DFT results

Crystal & Symmetry & System & Method & Remark & Result \\
\hline
SnIn3Ca2 & Cm & - & r2SCAN meta-GGA & - & volume 28 Å³/atom \\
Pd3W & I4/mmm & at 5 GPa & PET-OMat-S (machine-learned potential) & - & volume 15 Å³/atom \\
BAl4Sb5 & Cm & - & HSE06 hybrid DFT & without LO-TO splitting & highest zone-center phonon 541 cm-1 \\
InNiYSi2 & I-4m2 & - & HSE06 hybrid DFT & - & volume 18 Å³/atom \\